Computed values

ReCoB in Pnma, No. 62
functional: GGA-PBEsol
remark: not checked against measurements; the lattice has imaginary phonons at 295 K in one or more functionals
areal ballistic conductance for transport normal to the (001) plane: 0.456 ×10¹⁵ S/m²
areal ballistic conductance for transport normal to the (100) plane: 0.387 ×10¹⁵ S/m²
areal ballistic conductance for transport normal to the (010) plane: 0.728 ×10¹⁵ S/m²
areal ballistic conductance for transport normal to the (110) plane: 0.657 ×10¹⁵ S/m²
areal ballistic conductance for transport normal to the (101) plane: 0.419 ×10¹⁵ S/m²
areal ballistic conductance for transport normal to the (011) plane: 0.678 ×10¹⁵ S/m²